DFT results

Formula & Symmetry & Functional & Mean atomic volume [Å³/atom] \\
\hline
6H-AlN & P63mc & r2SCAN meta-GGA & 10.4 \\